Simulation summary

[DFT-r2SCAN] tetragonal KCu2InF8 [#97]: net spin moment = 0.00 μ_B/atom
[r2SCAN+U+rVV10] FeSbO2Cl [P1]: net spin moment = 0.00 μ_B/atom
[DFT-r2SCAN] monoclinic CsRuF5 [#15]: net spin moment = 0.00 μ_B/atom
[r2SCAN+U] orthorhombic Rb2LiPuI5 [#36]: net spin moment = 0.67 μ_B/atom
[r2SCAN+U] orthorhombic K3Co2Cl2F5 [#44]: net spin moment = 0.00 μ_B/atom
[DFT-r2SCAN] Ru2FeAl [P4/mmm]: net spin moment = 0.00 μ_B/atom
[r2SCAN+rVV10] Gd2ZnSb4 [P-4m2]: net spin moment = 0.00 μ_B/atom
[r2SCAN+U] triclinic K4FeO4 [#2]: net spin moment = 0.00 μ_B/atom